Computed values

Crystal; Symmetry; Case; Functional; Remark; Isotropic hyperfine coupling constant of ¹⁷⁷Hf [MHz]; ¹⁷⁷Hf anisotropic hyperfine parameter b (A∥ = a + 2b) [MHz]
hafnium oxide (HfO2); Pca21; fluorine substitutional on oxygen complexed with a scandium substitutional on hafnium (F_O–Sc_Hf), charge -1, spin 1/2, on the O site with 3 Hf at a mean 2.10 Å, about C1 symmetry, nucleus: Hf with 7 O at 2.04 to 2.26 Å, 5.93 Å from the atom with the most spin; DD-PBE0 on HSE06 geometries; "hardly checked against measurements for such a metal; this charge is never the stable one; the electron may be partly the host's own; the orbital term is left out, and may be large; the isotropic part lacks core polarization"; 15.3; 0.41